Computed values

GFN1-xTB (tight binding) predicts that SiC (P-6m2, no. 187) (ε = -3% along [0001], all other strain components zero) has a ΔE vs. the undeformed cell of 0.916 meV atom⁻¹ and a uniaxial stress (tension positive) of -0.644 GPa.

WC gives the lithium tantalum oxide Li7TaO6 (R3, no. 146) (ε = +2.4% along [0001], all other strain components zero) a ΔE vs. the undeformed cell of 2.715 meV atom⁻¹ and a uniaxial stress (tension positive) of 3.784 GPa.

BLYP+U predicts that HfTiN2O (I4mm) (+0.8% biaxial strain in the (110) plane) has a ΔE vs. the undeformed cell of 2.224 meV atom⁻¹ and an average of the two in-plane principal stresses (tension taken as positive) of 2.673 GPa.

PBEsol gives CaGeO3 perovskite (Pnma) (-1.5% biaxial strain in the (100) plane) a ΔE vs. the undeformed cell of 5.477 meV atom⁻¹ and an average of the two in-plane principal stresses (tension taken as positive) of -5.728 GPa.

PET-MAD-S 1.6 (machine-learned potential) predicts that rock-salt SnTe (Fm-3m) (+3% uniaxial strain along [110], other dimensions held) has a ΔE vs. the undeformed cell of 5.589 meV atom⁻¹ and a uniaxial stress (tension positive) of 1.800 GPa.

PBEsol gives Ca2AuBi intermetallic (Fm-3m, no. 225) (-2.25% biaxial strain parallel to (001), zero out-of-plane strain) a ΔE vs. the undeformed cell of 10.70 meV atom⁻¹ and an average of the two in-plane principal stresses (tension taken as positive) of -2.956 GPa.

PET-OMat-S+D3(BJ) (machine-learned potential) gives Al3PAsSb (Cm, no. 8) (sheared by +6.75% between the [010] and [001] axes) a ΔE vs. the undeformed cell of 13.10 meV atom⁻¹ and a σ_shear of 2.625 GPa.

rev-vdW-DF2 predicts that 1T-SnSe2 (P-3m1) (+3% biaxial strain in the (0001) plane, other dimensions held) has a ΔE vs. the undeformed cell of 16.88 meV atom⁻¹ and an average of the two in-plane principal stresses (tension taken as positive) of 3.249 GPa.

HSE06 gives Ga2At3 (I4_1/amd, no. 141) ((110)-plane biaxial strain: +0.75%) a ΔE vs. the undeformed cell of 0.322 meV atom⁻¹ and an average of the two in-plane principal stresses (tension taken as positive) of 0.181 GPa.

Tersoff (force field) predicts that ordered Ge0.875Si0.125 (Cm, no. 8) (sheared by +2.25% between the [100] and [010] axes) has a ΔE vs. the undeformed cell of 1.746 meV atom⁻¹ and a σ_shear of 1.114 GPa.

r2SCAN+D3(BJ) predicts that InGaSe2I2 (Cm, no. 8) ((010)-plane biaxial strain: +1.5%) has a ΔE vs. the undeformed cell of 1.290 meV atom⁻¹ and an average of the two in-plane principal stresses (tension taken as positive) of 0.386 GPa.

PBEsol predicts that FrGaO2 (I-42d) (-2.4% biaxial strain in the (001) plane) has a ΔE vs. the undeformed cell of 5.381 meV atom⁻¹ and an average of the two in-plane principal stresses (tension taken as positive) of -1.951 GPa.